Calculated properties

Task: estimate the strained cells' levels (r²SCAN, without spin-orbit coupling) result for La₃CuO₆ [P2/m].
Answer: electron deformation potential 0.7 eV